ordered Sn0.375Ge0.625S0.25Se0.5Te0.25 (I4mm, #107)
functional: HSE06
remark: doubtful: it includes the strain energy of another functional's geometry
alloy formation enthalpy from the P4mm parent compounds Sn4SSe2Te and Ge4SSe2Te: -12.88 meV/atom

ordered Sn0.875Ge0.125S0.25Se0.5Te0.25 (I4mm, #107)
functional: r2SCANh
remark: doubtful: it includes the strain energy of another functional's geometry
alloy formation enthalpy from the P4mm parent compounds Sn4SSe2Te and Ge4SSe2Te: -2.040 meV/atom

SnGe7S2Se4Te2 (I4mm)
functional: HSE06
remark: doubtful: it includes the strain energy of another functional's geometry
alloy formation enthalpy from the P4mm parent compounds Sn4SSe2Te and Ge4SSe2Te: -2.294 meV/atom